r2SCAN run on zinc blende GaAs, Hf dopant on a Ga site (Hf_Ga), neutral, 1 unpaired electron (remark: the force constants are rough; sensitive to a small gap between the defect's levels) finished: on-site IFC of Hf (softest axis) = 13.3 eV/Å², middle eigenvalue of the on-site force-constant matrix of Hf = 13.8 eV/Å², maximum principal value of the onsite force-constant tensor Φii of the hafnium atom = 13.8 eV/Å²